Calculated properties

With r2SCAN+rVV10, we obtain for the (0001) ordered WSe0.5S1.5 surface in P-6m2, hexagonal (S-terminated, with W, S, S, W, S and Se beneath and, on the other side, S-terminated, with W, S and Se beneath) a mean surface energy of 0.19 J/m², a cleavage energy of 24.3 meV/Å² and a mean tensile surface stress averaged over directions of 0.0 N/m. Calculations on the (100) HgIn4Te3 surface in Pmn21, orthorhombic (HgIn2Te-terminated, with In beneath and, on the other side, In-terminated, with 2 Te beneath) with r2SCAN+rVV10 yield a mean surface energy of 0.43 J/m² and a mean tensile surface stress averaged over directions of 0.2 N/m.